{"compound": "Hf4TiSSe9", "space_group": "P3m1", "method": "r2SCANh", "calculated minimum direct energy gap [eV]": 0.806}
{"compound": "Au-Zn-Ag compound AuZn₂Ag", "space_group": "P4/mmm", "method": "GGA-PBEsol", "formation enthalpy [eV atom⁻¹]": -0.15}
{"compound": "In2Ga3P4Sb", "space_group": "R3m", "method": "PET-MAD-S 1.6 (machine-learned potential)", "B0 [GPa]": 65}
{"compound": "Tl₂MnSiTe₄", "space_group": "I4̄2m", "method": "HISS", "net magnetization [μB/atom]": 0.00}
{"compound": "barium metasilicate", "space_group": "Pm3̄m", "system": "lattice parameters set to SrSiO₃ values", "method": "r²SCAN", "remark": "doubtful", "direction-averaged hole mass mh (harmonic mean) [m_0]": 0.688}
{"compound": "platinum palladium selenide Pt₂PdSe₆", "space_group": "P3̄1m", "method": "HSE06+D3(BJ)", "density of electronic states g(E) within roughly 0.2 eV on either side of the Fermi level [states/eV per atom]": 0.174}
{"compound": "lutetium aluminum oxide Lu₃AlO₆", "space_group": "Cmc2₁", "system": "+3.6% (100) biaxial strain", "method": "r²SCAN", "strain energy Es [meV/atom]": 31.34, "half-trace of the in-plane stress tensor (compression negative) [GPa]": 11.42}
{"compound": "YInOSe2", "space_group": "P4/nmm", "method": "GGA-PBEsol", "atomic volume [Å^3/atom]": 20.7}
{"compound": "Cs₂CoSeSF", "space_group": "Cm", "system": "uniaxial strain ε = +1% along [112̄0]", "method": "r2SCAN+rVV10", "calculated minimum direct energy gap [eV]": 1.252}
{"compound": "Ca₂N₂S", "space_group": "C2/c", "method": "r²SCAN", "density of electronic states g(E) within roughly 0.2 eV on either side of the Fermi level [states/eV per atom]": 0.476}
{"compound": "Cr-Ru-Al compound Cr₂Ru₃Al", "space_group": "P4/mmm", "method": "WC", "formation enthalpy [eV atom⁻¹]": -0.13}
{"compound": "PtCo4Ni3", "space_group": "Pmm2", "system": "+1% biaxial strain in the (010) plane", "method": "EAM (force field)", "atomic volume [Å^3/atom]": 11.5}
{"compound": "chromium iridium arsenide CrIr₅As", "space_group": "P4/mmm", "method": "PET-OMat-S (machine-learned potential)", "lowest zone-centre optic mode frequency (negative when imaginary) [1/cm]": 92.32}
{"compound": "Mn-Fe-Pt-Ni compound Mn₅FePt₂Ni₈", "space_group": "P1̄", "system": "-1% (001) biaxial strain", "method": "HSEsol", "calculated electronic band gap [eV]": 0.00}
{"compound": "Ta-Ir compound TaIr₅", "space_group": "C2/m", "method": "PET-OMat-S (machine-learned potential)", "G_VRH [GPa]": 179.0, "modulus of elasticity (Hill average) [GPa]": 451.0, "Voigt-Reuss-Hill Poisson ratio ν_VRH": 0.260, "polycrystalline P-wave velocity [km s⁻¹]": 5.113, "transverse acoustic velocity vT in polycrystalline form [km s⁻¹]": 2.913, "θD from elastic constants [K]": 391.0}
{"compound": "In₄PbGe₃Te₄", "space_group": "Pm", "system": "+0.75% (001) biaxial strain", "method": "r2SCAN+D3(BJ)", "lattice parameter a [Å]": 7.497, "b-axis length [Å]": 4.323, "c [Å]": 12.51, "D_calc [g/cm^3]": 5.828, "⟨dNN⟩ [Å]": 2.692, "min. Ge–1NN distance [Å]": 2.483}